Simulation summary

crystal  symmetry  case  observed  functional  result
Ni2B  I4/mcm, #140  -  -  r²SCAN  modulus of rigidity 114 GPa; Young's modulus (Y) 300 GPa
β-PbO2  P42/mnm  -  density = 9.375 g/cm³ (β, single crystal), cohesive energy = 3.3235 eV per atom (tetragonal, 0 K)  GGA-PBE  calculated density 8.94 g cm⁻³; E_hull (compound itself excluded from the hull) -2 meV/atom; cohesive energy Ec 3.86 eV atom⁻¹; DOS at the Fermi level 0.09 per eV per atom
BaCaAu2Ge2  P-3m1  no spin  -  r²SCAN  bulk modulus B0 62 GPa
NaHf2AsS3  P-1  -  -  r²SCAN  formation energy per atom -1.55 eV atom⁻¹
K2Cu2TeO6  C2/m  -  -  r²SCAN  cell volume per atom 14.3 Å3/atom
Ag2BaSiTe4  I222, #23  -  -  GGA-PBE  calculated band gap 0.00 eV
LuAlF6  C2221, #20  -  -  r²SCAN  net magnetization 0.00 μB/atom
ZrWC2  Pnma, #62  -  -  r²SCAN  cell volume per atom 11.8 Å3/atom